{"compound": "a-InZnO (In:Zn = 1:2)", "system": "Zn atom (bonded to 4 O at 1.92 to 2.08 Å) (the higher in coupling of 2 such), defect-free, quenched sample 3", "method": "r²SCAN with semicore states", "remark": "such values missed their lab check; a learned potential made the glass", "quadrupole coupling C_Q of ⁶⁷Zn [MHz]": 45.0}